First-principles data

| crystal | space group | functional | remark | result |
|---|---|---|---|---|
| Sn(SeO3)2 | No. 205 | r2SCAN shifted to the HSE06 gap | - | n(0) 1.81; electronic dielectric constant 3.28; RI at 589 nm 1.84; Abbe number 37; direct absorption edge (α = 1 μm⁻¹) 4.88 eV; theoretical absorption onset energy minus bandgap 0.19 eV |
| MgZn2-type PuOs2 | - | DFT (r2SCAN) | - | n(Pu 6d) per atom summed over filled states 2.6; DOS-weighted average of E − EF over occupied Pu 6d states -3.16 eV; n(Pu 5f) per atom summed over filled states 5.2; DOS-weighted average of E − EF over occupied Pu 5f states -1.35 eV; n(Os 5d) per atom summed over filled states 6.8; DOS-weighted average of E − EF over occupied Os 5d states -3.03 eV |
| C14H21N3OS | P-1 | r2SCAN + SOC | - | valence-band spin splitting 0.00 meV; valence-band spin-splitting constant 0.00 eV Å; conduction-electron spin splitting 0.00 meV; conduction-band spin-splitting coefficient α 0.00 eV Å |
| Cs3AsS4 | No. 217 | r2SCAN+rVV10 shifted to the HSE06 gap | - | direct absorption edge (α = 10 μm⁻¹) 3.87 eV; direct optical absorption coefficient α at λ = 589 nm 0.00 per μm; ideal PCE at 0.5 μm absorber thickness (direct transitions only) 0.4 % |
| Y4Ag3Zn | No. 25 | DFT (r2SCAN) | - | worst-axis ρ0λ 24.9 ×10⁻¹⁶ Ω m²; spin polarization P of the electric current 3 % |
| V4GaSnC2 | No. 187 | DFT (r2SCAN) | - | ⟨V_Bader⟩(V) 9.5 Å³; ⟨V_Bader⟩(Ga) 18.5 Å³; ⟨V_Bader⟩(Sn) 21.7 Å³; ⟨V_Bader⟩(C) 11.0 Å³ |
| MgAlB14 | No. 74 | DFT (r2SCAN) | - | heat of formation -0.10 eV/atom |
| C3H2Cl3N3 | P21/c | r2SCAN+rVV10 | - | energy above the ground-state hull 220 meV per atom; cohesive energy per atom 4.27 eV/atom; density 1.93 g/cm³ |
| SnVS2 | No. 166 | DFT (r2SCAN) | - | PDOS(EF) of tin 5s orbitals per eV per atom of Sn 0.12; PDOS(EF) of tin 5p orbitals per eV per atom of Sn 0.35; PDOS(EF) of vanadium 3d orbitals per eV per atom of V 0.99; PDOS(EF) of sulfur 3p orbitals per eV per atom of S 0.23 |
| TeSeO | No. 11 | r2SCAN+rVV10 shifted to the HSE06 gap | - | real part of the refractive index at 589 nm with the electric field 39° off the a axis 2.69; refractive index n for 589 nm light polarised at 45° to the c axis 4.01; refractive index for 589 nm light polarised parallel to the b-axis 4.24 |
| Ba2Fe6O11 | No. 58 | hybrid DFT (HSE06) | - | theoretical electronic band gap 3.19 eV |
| FrAsH | No. 12 | r2SCAN+rVV10 shifted to the HSE06 gap | - | n(0) 2.23; electronic dielectric constant 4.98; RI at 589 nm 2.41; birefringence Δn at long wavelengths 0.270; Δn(589 nm) 0.401; direct absorption edge (α = 1 μm⁻¹) 1.56 eV |
| ScMgIrPt | No. 99 | DFT (r2SCAN) | - | shear modulus G 73.5 GPa; Young's modulus of elasticity 190 GPa; ν 0.30; density 11.8 g/cm³; bulk modulus −V(∂P/∂V) 155 GPa; universal anisotropy 0.26 |
| FePd5Cu4 | P4/mmm | DFT (r2SCAN) | - | local magnetic moment on Fe 3.46 μB |
| FeIr2Pt | I-4m2 | DFT (r2SCAN) | - | magnetic moment per atom 0.93 μ_B/atom |
| Sr6Y2Al4O15 | No. 5 | DFT (r2SCAN) | - | bulk-to-shear modulus ratio 1.75; vl 6.35 km s⁻¹; shear wave velocity 3.62 km s⁻¹; Debye sound velocity vD 4.02 km s⁻¹; Debye temperature (ΘD) 492 K; κ_min 1.3 W m⁻¹ K⁻¹ |
| Ca5PdO6 | No. 12 | DFT (r2SCAN) | - | average spin moment per Pd atom including induced moments 2 μB |
| MgRh4Ga3 | No. 47 | DFT (r2SCAN) | - | free-carrier plasma frequency 4.46 eV; rms electron group velocity at EF 7.46 ×10⁵ m/s; ρλ 22.4 ×10⁻¹⁶ Ω m²; smallest principal plasma frequency 4.26 eV; Drude plasma energy (maximum over directions) 4.59 eV; figure of merit ρλ along the optimal transport axis 20.9 ×10⁻¹⁶ Ω m² |
| C16H13FO2S | P-1 | r2SCAN+rVV10 | - | n(S 3p) per atom summed over filled states 2.8; centroid of the occupied S 3p PDOS (E_VBM = 0) -5.26 eV; n(F 2p) per atom summed over filled states 5.3; centroid of the occupied F 2p PDOS (E_VBM = 0) -6.16 eV |
| Ca2Ir4GeP3 | No. 115 | DFT (r2SCAN) | - | mean net atomic charge of Ca from Bader analysis 1.41 e; mean net atomic charge of Ir from Bader analysis -0.70 e; mean net atomic charge of Ge from Bader analysis 0.51 e; mean net atomic charge of P from Bader analysis -0.18 e |
| HfTaN2 | No. 57 | DFT (r2SCAN) | metallic, and in good metals electrons carry most of the heat | bulk-to-shear modulus ratio 1.68; vl 6.20 km s⁻¹; shear wave velocity 3.57 km s⁻¹; Debye sound velocity vD 3.97 km s⁻¹; Debye temperature (ΘD) 530 K; κ_min 1.5 W m⁻¹ K⁻¹ |
| Mn4Ta2O9 | No. 165 | r2SCAN+U | - | n(Mn 3d) per atom summed over filled states 5.2; centroid of the occupied Mn 3d PDOS (E_VBM = 0) -2.35 eV; n(Ta 5d) per atom summed over filled states 2.4; centroid of the occupied Ta 5d PDOS (E_VBM = 0) -4.98 eV; n(O 2p) per atom summed over filled states 5.1; centroid of the occupied O 2p PDOS (E_VBM = 0) -3.78 eV |
| MgMnCm2O6 | No. 14 | hybrid DFT (HSE06) | - | magnitude of the largest Cm magnetic moment within an atomic sphere 6.42 μB; highest Mn on-site moment magnitude within atom-centered spheres 2.62 μB |
| KLu3F10 | No. 186 | DFT (r2SCAN) | - | mean net atomic charge of K from Bader analysis 0.92 e; mean net atomic charge of Lu from Bader analysis 2.38 e; mean net atomic charge of F from Bader analysis -0.81 e |